Simulation summary

Ti2CN in P4/mmm, (110) surface, 10.7 Å film | DFT (PBE) | average nearest-neighbor distance ⟨d$_{NN}$⟩: 2.076 Å | film thickness (nucleus to nucleus): 8.706 Å | closest atom–atom distance: 1.995 Å
CsKO in F-43m, neutral K-site vacancy, cell size N$_{atoms}$ = 48 | DFT (PBEsol) | net spin magnetization integrated over the cell: 0.998 μ_B | highest spin moment of any atom: 0.067 μ_B
Cs2GeF6 in Fm-3m, (110) surface, 9.7 Å film | PBE0@PBE | calculated minimum direct band gap: 8.863 eV
HfZr2TiSi4 in Pm, neutral Hf vacancy, 32-atom cell | DFT (PBEsol) | D(E) averaged from about 0.4 eV below to about 0.4 eV above E$_{F}$: 0.417 states/eV per atom
cubic Ag2O in Pn-3m, N substituting for O, 1 in 8 | PBE+D3 (remark: doubtful: it includes the strain energy of another functional's geometry) | energy of substitution: 2.70 eV
AlCu(001) in C2/m, 21.6 Å thick | r2SCAN meta-GGA | E$_{vac}$ − E$_{F}$: 4.49 eV
CdAl4 in R-3m, (10-11) surface, 7.5 Å film | DFT (PBE) | D(E) averaged from about 0.2 eV below to about 0.2 eV above E$_{F}$: 0.412 states/eV per atom
CdZn4Te5 in Cm, neutral Cd-on-Zn antisite (site 3 of 4), 30-atom cell | DFT (PBE) | calculated largest E$_{g}$ near the Fermi energy: 1.047 eV | calculated energy separation between the highest filled and lowest empty states: 1.047 eV